{"formula": "orthorhombic Zr-Cu-Sn compound ZrCuSn", "sg": "Pnma, #62", "xc": "optB86b-vdW", "remark": "doubtful: it includes the strain energy of another functional's geometry", "heat of formation [eV/atom]": -0.43}
{"formula": "Sc-Zr compound ScZr₈", "case": "(10-10) slab, about 7 Å thick ({11-20} on the underlying hexagonal axes), with Ti for the outermost Zr", "xc": "DFT-HSE06", "calculated VBM–CBM gap [eV]": 0.00}
{"formula": "monoclinic Zr-Al compound ZrAl₃", "sg": "C2/m, #12", "case": "neutral Zr-on-Al antisite (site 3 of 3), 32-atom cell", "xc": "DFT-r2SCAN", "density of states within about 0.4 eV of the Fermi energy [states/eV per atom]": 0.294}
{"formula": "rhombohedral YLuO₃ (yttrium lutetium oxide)", "sg": "R-3, #148", "xc": "DFT-PBEsol", "minimum optical phonon frequency ω_min at the Γ point (imaginary modes negative) [cm-1]": 119.4}
{"formula": "rhombohedral Zr₃ON", "sg": "R3c, #161", "xc": "WC", "remark": "doubtful: it includes the strain energy of another functional's geometry", "heat of formation [eV/atom]": -1.93}
{"formula": "cubic Ir-Rh-Zn-In compound IrRhZnIn", "sg": "P-43m, #215", "xc": "DFT (LDA)", "remark": "doubtful", "density of states within about 0.4 eV of the Fermi energy [states/eV per atom]": 0.377}
{"formula": "tetragonal V-Fe-Ni-Pt compound V₂Fe₄Ni₃Pt₃", "sg": "I4/mmm, #139", "xc": "DFT-r2SCAN", "density of states within about 0.4 eV of the Fermi energy [states/eV per atom]": 0.683, "degree of spin polarisation around E_F [%]": -14.36, "largest local magnetic moment (spin contribution) [μ_B]": 2.998}
{"formula": "La3RhPt2Sn3", "sg": "P-62m", "xc": "PET-MAD-S 1.6 (machine-learned potential)", "average volume per atom [A^3/atom]": 23.7}
{"formula": "orthorhombic BaTiO₃ (barium titanium oxide)", "sg": "C222₁, #20", "case": "Fe on the Ti site (site 1 of 2), 1 in 6", "xc": "DFT-PBEsol", "total magnetization of the cell [μ_B]": 2, "largest local magnetic moment (spin contribution) [μ_B]": 1.640}
{"formula": "hexagonal FrNiBr₃ (francium nickel bromide)", "sg": "P6₃/mmc, #194", "case": "neutral Fr-site vacancy, 30-atom cell", "xc": "EV93", "total magnetization of the cell [μ_B]": 11, "largest local magnetic moment (spin contribution) [μ_B]": 1.339}
{"formula": "cubic Hf-Zr-Al compound HfZrAl₄", "sg": "F-43m, #216", "xc": "rMGGAC", "density of states within about 0.4 eV of the Fermi energy [states/eV per atom]": 0.325}
{"formula": "β-RbSiH₃", "case": "(001) slab, 13.2 Å film", "xc": "HISS+SOC", "remark": "doubtful: it includes the strain energy of another functional's geometry", "E_surf [J m⁻²]": 0.18}